{"compound": "triclinic PtTeCl2", "space_group": "P-1, triclinic", "system": "two-dimensional (2D) nanosheet, 2 layers", "method": "r2SCAN+rVV10", "ionization energy [eV]": 7.09}
{"compound": "hexagonal Si3C", "space_group": "P-6m2, hexagonal", "system": "(11-20)-oriented surface, 6.8 Å film", "method": "HSE06", "ionization energy [eV]": 5.24}
{"compound": "trigonal ordered Cs1.5Rb0.5NaAs", "space_group": "P3m1, trigonal", "system": "(11-20)-oriented surface, 10.8 Å film", "method": "r2SCAN", "ionization energy [eV]": 2.39}
{"compound": "orthorhombic HgZn2S3", "space_group": "Fdd2, orthorhombic", "system": "(010)-oriented surface, 5.9 Å film", "method": "r2SCAN", "ionization energy [eV]": 6.03}
{"compound": "tetragonal ordered Ga0.2Al0.8N", "space_group": "I-4, tetragonal", "system": "(100)-oriented surface, 7.0 Å film", "method": "rev-vdW-DF2", "ionization energy [eV]": 5.90}
{"compound": "monoclinic YSc2N3", "space_group": "P21/m, monoclinic", "system": "(100)-oriented surface, 16.9 Å film", "method": "HSE06", "ionization energy [eV]": 3.38}
{"compound": "orthorhombic SrY2Te4", "space_group": "Cmcm, orthorhombic", "system": "(110)-oriented surface, 8.3 Å film", "method": "HSE06", "ionization energy [eV]": 5.75}
{"compound": "Zn3SeTe2", "space_group": "Cc", "system": "(010) surface, 6.3 Å film", "method": "LDA", "ionization energy [eV]": 5.38}